DFT results

formula	symmetry	system	theory	result
CaSn3S4	Cmmm	-	DFT-r2SCAN	EFG asymmetry (Ca) 0.41
Cu8AuSe6	R-3	197Au Mössbauer spectrum	DFT-r2SCAN	Mössbauer quadrupole splitting of gold -0.08 mm/s; main component V<sub>zz</sub> of the EFG tensor at Au -0.72 ×10²¹ V/m²; EFG asymmetry (Au) 0.00
CaLa3Ni14	R3m	-	r2SCAN + spin-orbit coupling	magnetocrystalline anisotropy K 0.026 MJ/m³; magnetocrystalline energy 0.0042 meV per magnetic atom
Ba3Nb2O2(PO4)4	P-1	holes	HSE06 + spin-orbit coupling	highest power factor normalised by the relaxation time at 900 K 7.8 ×10¹⁰ W/(m K² s)
Li<sub>3</sub>Al<sub>2</sub>CrO<sub>6</sub>	C2/m	-	r2SCAN + spin-orbit coupling	local orbital moment on Cr with [0.36 0 1] as the spin quantisation axis -0.022 μ_B
Sc<sub>2</sub>CoAuGa<sub>4</sub>	Amm2	-	DFT-r2SCAN	main component V<sub>zz</sub> of the EFG tensor at Au 15.8 ×10²¹ V/m²; EFG asymmetry (Au) 0.45
Ca<sub>2</sub>AuAl<sub>3</sub>	P6<sub>3</sub>/mmc	-	DFT-r2SCAN	absolute value of eQV_zz/h at the gold nucleus 9.42 MHz; highest NQR transition frequency for Au 4.71 MHz
Fe<sub>2</sub>PdO	Cm	-	DFT-r2SCAN	3d orbital population per Fe atom (occupied states) 6.4; mean energy of the filled iron 3d states measured from the Fermi level -3.52 eV; 4d orbital population per Pd atom (occupied states) 9.4; mean energy of the filled palladium 4d states measured from the Fermi level -2.92 eV; 2p orbital population per O atom (occupied states) 5.1; mean energy of the filled oxygen 2p states measured from the Fermi level -6.18 eV